compound & system & theory & remark & result \\
\hline
NH$_2$/NH-terminated β-Si$_3$N$_4$(10-10) (4.5/4.5 per nm²) after swapping 1.5 NH$_2$ per nm² for Cl & surface area of 1.32 nm² per cell & r2SCAN+rVV10 & - & average Bader charge on added Cl atoms coordinated to 1 Si -0.81 e; mean Cl-Si bond length for added chlorine bonded to 1 Si 2.084 Å \\
initially bare Al(100), after adsorbing 0.8 Br per nm² & 1.27 nm² cell & r2SCAN+rVV10 & - & average Bader charge on added Br atoms coordinated to 2 Al -0.84 e; mean Br-Al bond length for added bromine bonded to 2 Al 2.560 Å \\
initially clean bixbyite Y$_2$O$_3$(111) after adsorption of 6.2 HBr/nm² & surface area of 1.94 nm² per cell & r2SCAN+rVV10 & a rebuilt layer, which a real surface needn't reach & average Bader charge on added Br atoms coordinated to 3 Y -0.74 e; mean Br-Y bond length for added bromine bonded to 3 Y 2.981 Å \\
initially bare rutile SnO2(110), after replacing 0.8 O per nm² by S & surface area of 1.29 nm² per cell & r2SCAN+rVV10 & sensitive to the slab's thickness & average Bader charge on added S atoms coordinated to 2 Sn -0.86 e; mean S-Sn bond length for added sulfur bonded to 2 Sn 2.408 Å \\
AlN(0001) (0.75 ML OH and 0.25 ML H$_2$O filling the Al top sites) + 8.0 HCl adsorbed per nm² & surface area of 1.00 nm² per cell & r2SCAN+rVV10 & a rebuilt layer, which a real surface needn't reach; the polar slab has an unscreened field; the starting surface has a lower form & average Bader charge on added Cl atoms coordinated to 1 Al -0.82 e; mean Cl-Al bond length for added chlorine bonded to 1 Al 2.148 Å \\
initially bare Ru(10-10), after adsorbing 6.5 H per nm² & 0.92 nm² cell & r2SCAN+rVV10 & its electronic state is in doubt; r2SCAN+rVV10's magnetism here may be an artefact & average Bader charge on added H atoms coordinated to 2 Ru -0.26 e; mean H-Ru bond length for added hydrogen bonded to 2 Ru 1.802 Å \\
Ge(111) whose top Ge atoms each carry one H, after 7.2 O per nm² have adsorbed & surface area of 1.25 nm² per cell & r2SCAN+rVV10 & - & mean QTAIM charge of added O bound to 1 Ge and 1 H -1.20 e; mean oxygen–germanium bond length for newly added oxygen bonded to 1 germanium and 1 hydrogen 1.797 Å; mean O-H bond length for added O bonded to 1 Ge and 1 H 0.965 Å \\
initially clean monoclinic WO$_3$(001) with 0.9 O per nm² each replaced by 2 F & surface area of 1.08 nm² per cell & r2SCAN+rVV10 & - & mean q$_{Bader}$ of added F (bound to 2 W, at least one of them > 0.6 Å above the F) -0.72 e; average distance between added F and its bonded W neighbors (2 in all, at least one more than 0.6 Å above it) 2.142 Å \\
initially bare Cu2O(111), after replacing 7.3 O per nm² by 2 Cl each & 1.24 nm² cell & r2SCAN+rVV10 & a rebuilt layer, which a real surface needn't reach & average Bader charge on added Cl atoms coordinated to 3 Cu -0.53 e; mean Cl-Cu bond length for added chlorine bonded to 3 Cu 2.274 Å \\
H-saturated 4H-SiC(000-1) (one H on each topmost C) after 6.1 O/nm² of adsorption & surface area of 0.98 nm² per cell & r2SCAN+rVV10 & a rebuilt layer, which a real surface needn't reach; on the hexagonally stacked one of this polytype's two terraces; this coverage is unstable against its neighbours, or a lower structure was missed & mean QTAIM charge of added O bound to 1 C and 1 Si -1.40 e; mean O-Si bond length for added O bonded to 1 C and 1 Si 1.645 Å; mean oxygen–carbon bond length for newly added oxygen bonded to 1 carbon and 1 silicon 1.436 Å \\
α-quartz SiO2(10-10) with 7.6 vicinal silanols per nm², after replacing 0.8 OH per nm² by F & surface area of 1.31 nm² per cell & r2SCAN+rVV10 & - & average Bader charge on added F atoms coordinated to 1 Si -0.87 e; mean F-Si bond length for added fluorine bonded to 1 Si 1.593 Å \\
hydroxylated α-Al2O3(1-102), with 4.1 terminal OH and 4.1 bridging OH per nm², after adsorbing 3.3 HCl per nm² & surface area of 1.22 nm² per cell & r2SCAN+rVV10 & the starting surface has a lower form & average Bader charge on added H atoms coordinated to 1 O 0.61 e; mean H-O bond length for added hydrogen bonded to 1 O 0.976 Å \\
clean InP(110) surface after uptake of 10.9 I atoms/nm² & surface area of 1.47 nm² per cell & r2SCAN+rVV10 & a rebuilt layer, which a real surface needn't reach & average Bader charge on added I atoms coordinated to 2 In -0.42 e; mean I-In bond length for added iodine bonded to 2 In 2.958 Å \\
F-modified GaN(0001) surface (3 F per 4 top Ga) after exchanging 3.8 N per nm² for 3 F each & surface area of 1.05 nm² per cell & r2SCAN+rVV10 & a rebuilt layer, which a real surface needn't reach; the polar slab has an unscreened field & mean q$_{Bader}$ of added F (bound to 2 Ga, at least one of them > 0.6 Å above the F) -0.77 e; average distance between added F and its bonded Ga neighbors (2 in all, at least one more than 0.6 Å above it) 1.935 Å \\
originally adsorbate-free (001) facet of anatase TiO$_2$ after an uptake of 3.1 HBr per nm² & surface area of 1.28 nm² per cell & r2SCAN+rVV10 & a rebuilt layer, which a real surface needn't reach; the starting surface has a lower form & average Bader charge on added Br atoms coordinated to 1 Ti -0.54 e; mean Br-Ti bond length for added bromine bonded to 1 Ti 2.448 Å \\
fluorinated MgO(111), 13.1/nm² bridging F, 6.6/nm² adsorbed HF & surface area of 0.92 nm² per cell & r2SCAN+rVV10 & a rebuilt layer, which a real surface needn't reach & average Bader charge on added H atoms coordinated to 1 O 0.63 e; mean H-O bond length for added hydrogen bonded to 1 O 0.972 Å \\
N/Si(100), coverage 13.5 N nm⁻², adsorbed on the clean p(2×2) buckled-dimer reconstruction & surface area of 1.18 nm² per cell & r2SCAN+rVV10 & a rebuilt layer, which a real surface needn't reach & mean q$_{Bader}$ of added N (bound to 3 Si, at least one of them > 0.6 Å above the N) -2.36 e; average distance between added N and its bonded Si neighbors (3 in all, at least one more than 0.6 Å above it) 1.764 Å \\
initially bare Rh(100), after adsorbing 27.9 H per nm² & 1.15 nm² cell & r2SCAN+rVV10 & its electronic state is in doubt; r2SCAN+rVV10's magnetism here may be an artefact & average Bader charge on added H atoms coordinated to 2 Rh -0.05 e; mean H-Rh bond length for added hydrogen bonded to 2 Rh 1.711 Å \\